Calculated properties

an isolated pair of neutral O and Mn atoms, lowest electronic state found, classical scattering by the repulsive part of the potential, Mn striking O at rest, by laboratory energy | scalar-relativistic r2SCAN (remark: not checked against measurements) | nuclear stopping cross section (at 443 eV): 301 eV Å² | nuclear stopping cross section (at 1330 eV): 537 eV Å² | nuclear stopping cross section (at 4434 eV): 902 eV Å² | nuclear stopping cross section (at 13302 eV): 1150 eV Å²
isolated neutral Ti–Br atom pair, lowest electronic state found, classical scattering, repulsive part of the potential, Br projectile on a stationary Ti target, lab-frame energy | scalar-relativistic r2SCAN (remark: not checked against measurements) | nuclear stopping cross section (at 267 eV): 504 eV Å² | nuclear stopping cross section (at 801 eV): 911 eV Å² | nuclear stopping cross section (at 2669 eV): 1510 eV Å² | nuclear stopping cross section (at 8008 eV): 2230 eV Å²
isolated neutral Ge–I atom pair, lowest electronic state found, classical scattering, repulsive part of the potential, Ge projectile on a stationary I target, lab-frame energy | scalar-relativistic r2SCAN (remark: not checked against measurements) | nuclear stopping cross section (at 157 eV): 354 eV Å² | nuclear stopping cross section (at 472 eV): 663 eV Å² | nuclear stopping cross section (at 1572 eV): 1230 eV Å² | nuclear stopping cross section (at 4717 eV): 1930 eV Å²
an isolated pair of neutral Li and Mg atoms, lowest electronic state found, classical scattering by the repulsive part of the potential, Mg striking Li at rest, by laboratory energy | scalar-relativistic r2SCAN (remark: not checked against measurements) | nuclear stopping cross section (at 450 eV): 203 eV Å² | nuclear stopping cross section (at 1351 eV): 276 eV Å² | nuclear stopping cross section (at 4502 eV): 286 eV Å² | nuclear stopping cross section (at 13506 eV): 260 eV Å²
isolated neutral Zn–Tl atom pair, lowest electronic state found, classical scattering, repulsive part of the potential, Zn projectile on a stationary Tl target, lab-frame energy | scalar-relativistic r2SCAN (remark: not checked against measurements) | nuclear stopping cross section (at 132 eV): 232 eV Å² | nuclear stopping cross section (at 396 eV): 451 eV Å² | nuclear stopping cross section (at 1320 eV): 843 eV Å² | nuclear stopping cross section (at 3960 eV): 1400 eV Å²
isolated neutral V–Lu atom pair, lowest electronic state found, classical scattering, repulsive part of the potential, V projectile on a stationary Lu target, lab-frame energy | scalar-relativistic r2SCAN (remark: not checked against measurements) | nuclear stopping cross section (at 129 eV): 176 eV Å² | nuclear stopping cross section (at 387 eV): 341 eV Å² | nuclear stopping cross section (at 1291 eV): 655 eV Å² | nuclear stopping cross section (at 3873 eV): 1060 eV Å²
isolated neutral Be–Al atom pair, lowest electronic state found, classical scattering, repulsive part of the potential, Al projectile on a stationary Be target, lab-frame energy | scalar-relativistic r2SCAN (remark: not checked against measurements) | nuclear stopping cross section (at 399 eV): 231 eV Å² | nuclear stopping cross section (at 1198 eV): 329 eV Å² | nuclear stopping cross section (at 3994 eV): 399 eV Å² | nuclear stopping cross section (at 11982 eV): 374 eV Å²
an isolated pair of neutral K and V atoms, lowest electronic state found, classical scattering by the repulsive part of the potential, V striking K at rest, by laboratory energy | scalar-relativistic r2SCAN (remark: not checked against measurements) | nuclear stopping cross section (at 230 eV): 378 eV Å² | nuclear stopping cross section (at 691 eV): 649 eV Å² | nuclear stopping cross section (at 2303 eV): 1080 eV Å² | nuclear stopping cross section (at 6909 eV): 1490 eV Å²